Computed values

r²SCAN+rVV10 run on clean C54 TiSi2(001) surface, surface Ti atom (bonded to 7 Si, and to S of the adsorbate; 0.1 Å below the adsorbate-free surface's top heavy atom) beside adsorbed atomic S, coverage 0.64 × 10¹⁴ cm⁻² (remark: the thin slab distorts; the surface is metastable, as it has a lower form) finished: shortest bond length Ti-Si = 2.53 Å, longest bond length Ti-Si = 2.99 Å, bond length Ti-S (to the adsorbate) = 2.75 Å